Simulation summary

CaMnC2O6 [R-3], on the lattice of CaMgC2O6 by r2SCAN -> maximum local spin moment 4.544 μB
zinc-blende gallium(III) arsenide [F4̄3m] by PET-MAD-S 1.6 (machine-learned potential) -> bulk modulus 63 GPa; vs experiment: bulk modulus = 74.8 GPa (zincblende)
HfZrTi2N4 [C2/m] by LDA -> electronic DOS in a window of about ±0.2 eV centered on the Fermi energy 0.391 states/eV per atom
Sc4InBN6 [P3m1] by PBEsol -> orientationally averaged effective hole mass (harmonic average) 0.628 m0
tetragonal Sr₂ZnN₂ [I4/mmm], (100) biaxial strain, ε = +1% by LDA -> average electron effective mass 0.33 m0
orthorhombic Pt₃Cd₃Ga₂ [Pmm2], pressurized to 8 GPa by PBEsol -> first-shell Cd bond distance (max.) 2.938 Å, ΔV/V -6.040 %
Li2AgBi [Pm-3m] by PET-OMAD-S (machine-learned potential) -> G_Hill 10.95 GPa, Hill-averaged Young's modulus 30.24 GPa, largest normal-mode wavenumber at the simulation cell's Brillouin-zone center 318.1 cm⁻¹, relative energy vs. Fm3̄m ordering 53.57 meV atom⁻¹, isotropic Poisson ratio (VRH) 0.381
InScSTe₂, 2D slab, under an in-plane biaxial strain of +1% by PET-OMat-S (machine-learned potential) -> ΔE vs. the undeformed cell 1.453 meV atom⁻¹, average in-plane stress (tensile positive) 0.801 N/m
tetragonal Ba₂ScVN₄ [P4mm], (100) biaxial strain, ε = -2.4% by PBE -> cell parameter along the c axis 8.109 Å, D_calc 5.451 g cm⁻³, average nearest-neighbor distance ⟨dNN⟩ 2.158 Å, smallest first-neighbour distance of barium 2.821 Å, first-shell Ba bond distance (max.) 3.414 Å, (100) out-of-plane strain 2.568 %
tetragonal EuSrSe₂ [P4/mmm] by PBE -> formation enthalpy -2.05 eV/atom
orthorhombic MnCoB₄ [Pmm2], biaxially strained by +2.4% in the (001) plane, cell otherwise fixed by revPBE -> electronic DOS in a window of about ±0.2 eV centered on the Fermi energy 0.270 states/eV per atom
Hf2ZrS6 [C2/m], -4.5% biaxial strain in the (001) plane by PBE0@PBE -> calculated bandgap 1.90 eV